Computed values

chalcopyrite CuAlS$_2$; DFT-HSE06; calculated minimum direct band gap: 3.15 eV; mass per unit volume: 3.44 g/cm³; decomposition energy ΔE$_d$ (compound minus competing phases): -89 meV atom⁻¹; vs lab value: band gap 3.5 eV (chalcopyrite, 298 K), density 3.47 g/cm³ (chalcopyrite)